## indium gallium oxide (amorphous, 1 In per 5 Ga), Ga atom (neighbours O at 1.80, 1.85 and 1.86 Å; H at 1.68 Å; nearest metal Ga at 3.08 Å; 1.68 Å from the defect) at an O vacancy holding two H (charge 0; as two H on metals; the missing O was bonded to 3 Ga; nearest metals Ga at 1.9 Å, Ga at 2.0 Å, Ga at 2.1 Å, Ga at 3.7 Å and Ga at 3.9 Å)
LAK on r2SCAN geometries results
remark: such values missed their lab check; a learned potential made the glass; the sign means little, as η is near 1
⁷¹Ga C_Q: 15.9 MHz
quadrupolar asymmetry: 0.93